Calculated properties

When N on O's site in amorphous InGaZnO4 of low density (5.53 g/cm³) (at an O site originally bonded to Ga at 1.85 Å, Zn at 1.87 Å, Zn at 1.97 Å) is calculated with DD-PBE0 (remark: a learned potential made the glass; not checked against measurements, and a related check on crystals missed; a single hole may be bound too weakly; one site in one model), the trap depth Ec − Et (+/0) is 1.44 eV, the trap depth Ec − Et (0/-) is 0.37 eV, the trap level Et − Ev (+/0) is 2.28 eV and the trap level Et − Ev (0/-) is 3.35 eV. When the Cu_C defect in C1 W2 (P3̄1m, No. 162) (most favorable crystallographically distinct site, rich conditions limited only by the pure elements or spontaneous vacancies, no other intermetallics or compounds included) is calculated with optB86b-vdW on r²SCAN geometries (remark: not checked against measurements), the defect formation energy of dissolved Cu, W-rich chemical potentials, bulk Cu reference is 3.30 eV and the defect formation energy of dissolved Cu, C-rich chemical potentials, bulk Cu reference is 3.46 eV.